1. Mn4GaSn3 (space group R3): SevenNet-l3i5 (machine-learned potential) V/N 17.8 A^3/atom
2. Zr8Pt4Zn3Hg (space group Immm, no. 71): MACE-MPA-0 (machine-learned potential) (remark: without LO-TO splitting) highest optical phonon frequency at Γ 193 1/cm
3. Ge2H6O2S (space group Cmcm, no. 63), -2.25% uniaxial strain along [010]: r2SCAN+D3(BJ) V/N 13.8 A^3/atom
4. Ga2Mg5Bi (space group I4/mmm), +0.8% biaxial strain in the (001) plane: LDA density of states within about 0.2 eV of the Fermi energy 0.405 states/eV per atom
5. cubic zinc peroxide, +2% uniaxial strain along [110]: r²SCAN optical reflectance for 589 nm light 11.12 %, real part of the complex refractive index at 589 nm 2.000, k (589 nm) 0.000, real part of the complex refractive index at 193 nm 2.428, k (193 nm) 0.328
6. PtIr2NiGe4 (space group Pm): PBEsol+DMFT max. long-lived d moment (PM state) 0.022 μB, maximum equal-time d-shell moment 0.996 μB, quasiparticle mass renormalization 1.056
7. MgLa2Te4 (space group R-3m, no. 166): rev-vdW-DF2 elastic tensor component C33 38.21 GPa, elastic tensor component C44 8.59 GPa, ν_H 0.295
8. Ge3SnC6 (space group R3m, no. 160): vdW-DF2 calculated energy band gap 0.00 eV